Simulation summary

Crystal	Space group	Case	Theory	Calculated smallest valence-to-conduction band gap at the same k-point [eV]
Sn2BiScSe2S3	Cm	+3.6% biaxial strain in the (001) plane, other dimensions held	r²SCAN	0.858